reactant-side complex (gas-phase ligand exchange, Hf(CH$_3$O)(CH$_3$)$_3$ + Al(CH$_3$)$_3$ → Hf(CH$_3$)$_4$ + Al(CH$_3$O)(CH$_3$)$_2$), in the singlet electronic state; ωB97X-D3(BJ); Hf-O internuclear distance for the bond broken in going from reactants to products 1.91 Å; Hf-O Mayer bond order (bond broken by the reaction) 1.15; Al-C internuclear distance for the bond broken in going from reactants to products 2.05 Å; Al-C Mayer bond order (bond broken by the reaction) 0.74; Hf-C internuclear distance for the bond formed in going from reactants to products 2.58 Å; Hf–C Mayer BO (bond made in the reaction) 0.37